DFT results

1. Y2MnS4 [Cmc2_1]: r2SCAN (remark: without scattering by spins) lattice thermal conductivity κa at 300 K from r2SCAN BTE calculations 2.74 W m⁻¹ K⁻¹, b-axis κl at T = 300 K obtained by solving the BTE with the r²SCAN functional 1.85 W m⁻¹ K⁻¹, lattice thermal conductivity κL in the c direction at 300 K from the phonon BTE with the r2SCAN functional 1.60 W m⁻¹ K⁻¹, Tr(κL)/3 of the isotopically pure material at 300 K (BTE, r2SCAN functional) 2.07 W m⁻¹ K⁻¹, r2SCAN Boltzmann-transport lattice thermal conductivity κl along the best-conducting direction at 300 K 2.74 W m⁻¹ K⁻¹